Calculations on Zr2TiWN4 [C2/m] (-1.5% biaxial strain in the (100) plane, other dimensions held) with PET-OMat-S (machine-learned potential) yield a ΔE vs. the undeformed cell of 9.934 meV per atom and an average in-plane stress (tensile positive) of -10.07 GPa.
Calculations on C4H10N2O4 [Pccn] (-2% biaxial strain in the (010) plane) with HSE06+D3(BJ) yield a computed electronic band gap of 7.04 eV.
Calculations on SnRb₂H₅F [I4mm] (uniaxially strained by +2.25% along [100]) with PET-OMat-S (machine-learned potential) yield a mean atomic volume of 18.7 Å³ per atom.
Calculations on InAu₂ [P6₃/mmc] with r2SCAN yield a D(E) averaged from about 0.2 eV below to about 0.2 eV above EF of 0.252 states/eV per atom.
Calculations on AuCu3-type Sn₃Y with r2SCAN (remark: without LO-TO splitting) yield a highest optical phonon frequency at Γ of 148 cm^-1.
With r²SCAN-L, we obtain for Pd₃TeSe₅ [R3] a D(E) averaged from about 0.2 eV below to about 0.2 eV above EF of 0.410 states/eV per atom.
With r2SCAN, we obtain for LiMgFeO3 [Imm2] (-1.5% uniaxial strain along [001]) a mean atomic volume of 8.9 Å³ per atom.
Calculations on In₅Ag [Cmmm] with PET-OMat-S (machine-learned potential) (remark: doubtful: it relaxed to a cell whose proportions differ from the given one's by over 8%) yield a VRH shear modulus G of 6.42 GPa, a polycrystalline Young's modulus (Hill) of 18.17 GPa, a ν_VRH of 0.415, a longitudinal wave velocity of the polycrystalline aggregate of 2.446 km/s, an aggregate shear-wave velocity VS of 0.933 km/s and a θD from the mean sound velocity of 106.9 K.
With PBEsol+D3(BJ), we obtain for C₅H₆N₂O₄ [P1̄] (pressurized to 6 GPa) (remark: doubtful) a hole eff. mass (directional harmonic avg.) of 7.594 m_e.
With PET-OMAD-S (machine-learned potential), we obtain for RuTa₈ [I4/mmm] (remark: without LO-TO splitting) a highest optical phonon frequency at Γ of 174 cm^-1.
Calculations on B₅PAs₂Sb₂ [I4̄m2] with HSE06 (remark: doubtful: it includes the strain energy of another functional's geometry) yield a formation energy from the elements of 0.07 eV per atom.
Calculations on TiCs₂F₂Cl₄ [C2/m] with LDA yield a mean atomic volume of 25.0 Å³ per atom.
Calculations on ordered Mg₀.₅Cd₀.₅B₂ [Pmmm] with PBEsol yield a mean atomic volume of 10.1 Å³ per atom.
Calculations on Pb₃Pt₂ [P3̄m1] with HSE06 yield a formation energy from the elements of -0.19 eV per atom.
Calculations on Al₂CuCoAg₂Ti₂ [P4̄m2] with r2SCAN (remark: doubtful) yield a VRH shear modulus G of 40.34 GPa, a polycrystalline Young's modulus (Hill) of 110.2 GPa, a C11 of 236.4 GPa, a C12 of 53.82 GPa, a C13 of 123.2 GPa and a C33 of 161.5 GPa.
With PBEsol, we obtain for AuCoFeV [Pmmm] (remark: doubtful) a D(E) averaged from about 0.2 eV below to about 0.2 eV above EF of 0.783 states/eV per atom, a Fermi velocity averaged over the Fermi surface of 2.267 10⁵ m/s, an electron spin polarization in an energy window around EF of -86.72 %, a VRH shear modulus G of 124.2 GPa, a polycrystalline Young's modulus (Hill) of 308.8 GPa and a maximum spin magnetic moment on a single atom of 1.779 Bohr magnetons.
With SevenNet-l3i5 (machine-learned potential), we obtain for AgCu₄Ir [P3m1] (uniaxially strained by +1% along [112̄0]) a mean atomic volume of 13.5 Å³ per atom.
With HSE06+D3, we obtain for Al₂SeSCl₂ [Pm] (uniaxially strained by +1.2% along [010]) a computed minimum direct band gap of 4.644 eV, a median ħω of optical transitions of 8.861 eV, a ΔE vs. the undeformed cell of 0.857 meV per atom and a σ_uniaxial (tensile > 0) of 0.891 GPa.
Calculations on hcp Ti (biaxial ε∥ = +1%, (112̄0) plane) with HSE06 yield a D(E) averaged from about 0.2 eV below to about 0.2 eV above EF of 0.526 states/eV per atom and a Fermi velocity averaged over the Fermi surface of 4.701 10⁵ m/s.
With HSE06, we obtain for ordered Ga₀.₆₂₅Al₀.₃₇₅P [Amm2] (uniaxially strained by -1% along [001]) a distance from Ga to its farthest first-shell neighbor of 2.367 angstrom and an average transverse strain of 0.312 %.
With WC, we obtain for TiPtNiRu [F4̄3m] a computed electronic band gap of 0.00 eV.
With PBEsol, we obtain for Sb4Ta2O11 [P-1] (+1.5% biaxial strain in the (001) plane) a hole eff. mass (directional harmonic avg.) of 2.837 m_e, a ΔE vs. the undeformed cell of 3.150 meV per atom and an average in-plane stress (tensile positive) of 2.464 GPa.
With PBEsol, we obtain for NiPtBa₂O₆ [R3̄] (at the lattice parameters of Sr₂PtNiO₆) a magnetic moment of 0.18 μB per atom.
Calculations on ordered GeTe₀.₅Se₀.₅ [P4/mmm] with SCAN+rVV10 yield a formation energy from the elements of -0.08 eV per atom.
With optB88-vdW, we obtain for Ag3NbSe2Te2 [Fmm2] (remark: doubtful) a hole eff. mass (directional harmonic avg.) of 0.530 m_e.
With r²SCANh, we obtain for PbSiO₃ [Pmmn] (at the lattice parameters of PbCO₃) a computed electronic band gap of 4.70 eV.
With PBEsol, we obtain for Co₅Ru [Cmmm] a bulk modulus B of 213 GPa.
With PBEsol, we obtain for MoTi₃Si₂ [P3̄m1] a computed electronic band gap of 0.00 eV.
Calculations on PdSiSe₃ [C2/m] (uniaxially strained by -2% along [100]) with r²SCAN+rVV10 yield an effective mass of electrons of 0.38 m_e.
Calculations on FeCaN₃ [Cmcm] with r2SCAN yield a cell parameter a of 3.906 angstrom, a length of lattice vector b of 11.43 angstrom, a c of 5.506 angstrom, a density of 3.727 g/cm^3 and an average nearest-neighbour interatomic distance of 1.677 angstrom.
With MACE-MPA-0 (machine-learned potential), we obtain for SnGeSi6 [I-4] (-1.2% biaxial strain in the (100) plane) a mean atomic volume of 22.3 Å³ per atom.
Calculations on Cd₄Fe₅Mn [P4/mmm] with PBEsol yield a formation energy from the elements of 0.33 eV per atom.